First-principles data

r²SCAN ΔSCF on r²SCAN+rVV10 geometries gives a surface Al atom (bonded to 8 Al, and to Co of the adsorbate; 0.2 Å above the adsorbate-free surface's top heavy atom; one of 2 alike) beside the adsorbed product of the step CCTBA → CO* + C11H10Co2O5* (CCTBA dissociates at its Co-C bond) on bare Al(111) (coverage 0.91 per nm²) (remark: its lab check passed, but had no case like this; the product may have lower forms) an EB(Al 2p3/2) (EF = 0, calibrated to one experimental line) of 72.83 eV, a ΔBE(Al 2p3/2) vs. the substrate peak of 0.18 eV, an initial-state contribution to the Al 2p3/2 core-level shift relative to the substrate peak of 0.21 eV and a final-state contribution to the Al 2p3/2 core-level shift relative to the substrate peak of -0.03 eV.